Formula  Space group  System  Theory  Remark  Result
B11 AgTi  P4/nmm  (110) face, film 6.1 angstroms in thickness  GGA-PBEsol  -  mean density of states in a window of roughly ±0.2 eV centred on EF 1.253 states/eV per atom
Ni2LaSi2  I4/mmm  (100) face, film 4.1 angstroms in thickness  GGA-PBE  doubtful  mean density of states in a window of roughly ±0.2 eV centred on EF 0.830 states/eV per atom
TiCo2Al  P4/mmm  -  vdW-DF-cx  -  mean density of states in a window of roughly ±0.2 eV centred on EF 0.686 states/eV per atom; mean carrier speed at the Fermi energy 2.850 10⁵ m/s
MoTiSi4  F222  -  r²SCAN  -  mean density of states in a window of roughly ±0.2 eV centred on EF 0.313 states/eV per atom
CaAg  Cmcm  (010) surface, 22.8 Å film  GGA-PBE  doubtful  mean density of states in a window of roughly ±0.2 eV centred on EF 0.684 states/eV per atom
rock-salt SnAs  Fm-3m  (001) surface, 17.2 Å film  GGA-PBE  doubtful  mean density of states in a window of roughly ±0.2 eV centred on EF 0.493 states/eV per atom
Pt3Al  Pm-3m  (111) surface, 6.7 Å film  RPBE  -  mean density of states in a window of roughly ±0.2 eV centred on EF 0.914 states/eV per atom
NiZr  -  (001) film, ~8 Å thick, outermost Ni replaced by Al  DFT-LDA  -  mean density of states in a window of roughly ±0.2 eV centred on EF 0.921 states/eV per atom
MoVH  Cm  (010) face, film 7.9 angstroms in thickness  GGA-PBEsol  -  mean density of states in a window of roughly ±0.2 eV centred on EF 0.638 states/eV per atom
MoW2Ta  C2/c  (001) face, film 9.0 angstroms in thickness  GGA-PBEsol  -  mean density of states in a window of roughly ±0.2 eV centred on EF 0.679 states/eV per atom
CuBa2O3  Immm  -  GGA-PBEsol  -  mean density of states in a window of roughly ±0.2 eV centred on EF 0.114 states/eV per atom
NiHfSi2  Pmn21  (100) face, film 5.7 angstroms in thickness  r²SCAN  -  mean density of states in a window of roughly ±0.2 eV centred on EF 0.584 states/eV per atom
HfNiSi  -  (110) film, about 10 Å thick (on the ordered crystal's own axes), with Pd for the outermost Hf  RPBE  -  mean density of states in a window of roughly ±0.2 eV centred on EF 0.718 states/eV per atom
trigonal Ti2C  R-3m  (11-20) face, film 4.6 angstroms in thickness  GGA-PBE  -  mean density of states in a window of roughly ±0.2 eV centred on EF 1.225 states/eV per atom
In3Ga2Te3Se2  C2/m  -  rev-vdW-DF2  -  mean density of states in a window of roughly ±0.2 eV centred on EF 0.433 states/eV per atom
BiPb  Fm-3m  (001) face, film 9.6 angstroms in thickness  RPBE  doubtful  mean density of states in a window of roughly ±0.2 eV centred on EF 0.731 states/eV per atom